Calculated properties

interstitial C atom in the vicinity of the SiO₂/Si₃N₄ interface, 1.3 Å into the amorphous SiO2 from interface 2, bonded to 1 N + 1 O + 1 Si at charge +2, bonded to 1 O + 2 Si at charge -2
functional: TASK
remark: one site in one model; the same calculation in HSE06 missed its lab check
-1/-2 trap level above the valence band edge of amorphous Si₃N₄: 3.34 eV